CsLi₂TaSe₄ (No. 40)
functional: r²SCAN+rVV10 shifted to the HSE06 gap
RI at 589 nm (along a): 2.24
refractive index along the b axis at 589 nm: 2.25
real part of the refractive index for E ∥ c at 589 nm: 2.29

Cs2KTl3Cl6 (C2/m)
functional: r²SCAN+rVV10 shifted to the HSE06 gap
real part of the refractive index for E ∥ c at 589 nm: 1.85
RI at 589 nm (along a): 1.88
refractive index along the b axis at 589 nm: 1.89

double perovskite Nd₂MgIrO₆
functional: r²SCAN shifted to the HSE06 gap
refractive index at 48° from [001] at a wavelength of 589 nm: 1.13
refractive index along the b axis at 589 nm: 0.96
n(589 nm) at 13° from the a axis: 1.31

Zr2NiRuSb2 (I-42d)
functional: r²SCAN shifted to the HSE06 gap
refractive index perpendicular to the c axis at 589 nm: 5.15
real part of the refractive index for E ∥ c at 589 nm: 5.66

LiPbGaF₆ (No. 149)
functional: r²SCAN shifted to the HSE06 gap + SOC
refractive index perpendicular to the c axis at 589 nm: 1.60
real part of the refractive index for E ∥ c at 589 nm: 1.62

Rb4IrO4 (C2/m)
functional: r²SCAN shifted to the HSE06 gap
n(589 nm) at 29° from the a axis: 1.73
refractive index at 589 nm in a direction 33° from the b axis: 2.04
refractive index at 54° from [001] at a wavelength of 589 nm: 2.05

LiMgScF₆ (No. 102)
functional: r²SCAN shifted to the HSE06 gap
refractive index perpendicular to the c axis at 589 nm: 1.43
real part of the refractive index for E ∥ c at 589 nm: 1.46

K₂NiSe₂ (No. 71)
functional: r²SCAN+rVV10 shifted to the HSE06 gap
RI at 589 nm (along a): 2.76
refractive index along the b axis at 589 nm: 2.36
real part of the refractive index for E ∥ c at 589 nm: 2.00